Q: What does r²SCAN give for Sn at the symmetric Σ5 (310)[001] tilt GB in W (bcc) (substituting for W, 3.15 solute atoms per nm²)?
A: The nearest-neighbour Sn–W spacing (minimum) is 2.73 angstrom, the QTAIM (Bader) atomic charge of the Sn solute is -0.05 e and the segregation-induced normal expansion of the grain boundary, relative to the undecorated boundary is 0.13 angstrom.